MoPt2, slab model of the (001) surface, approx. thickness 12 Å, Au instead of the outermost Pt
functional: DFT-PBEsol
density of states within about 0.2 eV of the Fermi level: 0.751 states/eV per atom

Nb4B2SnS (P-6m2)
functional: DFT (LDA)
density of states within about 0.2 eV of the Fermi level: 0.401 states/eV per atom

WRhPtNi (I-4m2)
functional: DFT-HSE06
density of states within about 0.2 eV of the Fermi level: 0.380 states/eV per atom
mean Fermi velocity: 6.166 10⁵ m/s

LuRhSn (P-62m)
functional: DFT-HSE06
density of states within about 0.2 eV of the Fermi level: 0.444 states/eV per atom

CsK2Au2 (Cmc21), (100) surface, 10.3 Å thick film
functional: HSE12s
density of states within about 0.2 eV of the Fermi level: 0.475 states/eV per atom

Ir5Co (P-62m), (10-10) surface, 4.0 Å thick film
functional: DFT-r2SCAN
remark: not the ground state
density of states within about 0.2 eV of the Fermi level: 1.077 states/eV per atom
spin polarisation near the Fermi level: -40.63 %
largest spin moment on one atom: 2.135 μB

MAX-phase Ti2GaC, (11-20) surface, 6.1 Å thick film
functional: DFT-r2SCAN
density of states within about 0.2 eV of the Fermi level: 0.685 states/eV per atom

ScGaAl, slab model of the (001) surface, thickness ≈ 8 Å, indices referred to the ordered cell, Ge substituted for the outermost Ga
functional: DFT-HSE06
remark: doubtful
density of states within about 0.2 eV of the Fermi level: 0.439 states/eV per atom

Co4Pd3 (Immm), (110) surface, 10.5 Å film
functional: DFT-PBEsol
density of states within about 0.2 eV of the Fermi level: 1.008 states/eV per atom
spin polarisation near the Fermi level: -63.60 %
largest spin moment on one atom: 1.954 μB

MgLaRhGe2 (I-4m2), (100) surface, 6.2 Å thick film
functional: DFT-r2SCAN
density of states within about 0.2 eV of the Fermi level: 0.639 states/eV per atom

HfAuCuIn (F-43m), (110) surface, 9.2 Å thick film
functional: DFT-HSE06
density of states within about 0.2 eV of the Fermi level: 0.340 states/eV per atom

ScAu5 (P-62m), (10-10) surface, 17.3 Å thick film
functional: r2SCAN+SOC
density of states within about 0.2 eV of the Fermi level: 0.461 states/eV per atom

Ti2Ni2Ga (P4/mbm), (100) surface, 10.0 Å thick film
functional: DFT-r2SCAN
density of states within about 0.2 eV of the Fermi level: 0.954 states/eV per atom

CoNiAl3 (Imm2), (010) surface, 3.6 Å thick film
functional: DFT-PBEsol
density of states within about 0.2 eV of the Fermi level: 0.740 states/eV per atom
spin polarisation near the Fermi level: -1.19 %
largest spin moment on one atom: 0.933 μB

Nb2W4Mo3 (P-3m1), (0001) surface, 8.2 Å thick film
functional: WC
density of states within about 0.2 eV of the Fermi level: 0.883 states/eV per atom

Sc4AgCu2Ga (R-3m), (10-10) surface, 6.7 Å film
functional: DFT-r2SCAN
density of states within about 0.2 eV of the Fermi level: 0.847 states/eV per atom